{"compound": "O(2×1)/Mo(110) with threefold-hollow adsorption at θ_O = 0.5", "system": "surface Mo atom (bonded to 2 O and 10 Mo, and to N of the adsorbate; 0.9 Å below the adsorbate-free surface's top heavy atom) beside adsorbed atomic N, at a coverage of 0.89/nm²", "method": "RPBE ΔSCF on r²SCAN+rVV10 geometries", "Mo 3d5/2 XPS peak position on a Fermi-referenced binding-energy scale calibrated with one measured line [eV]": 228.51, "Mo 3d5/2 CLS relative to the substrate component [eV]": 0.61}